DFT results

Li2ScTaS4 (P2/m, no. 10)
functional: PBE
density of states within about 0.4 eV of the Fermi level: 0.338 states/eV per atom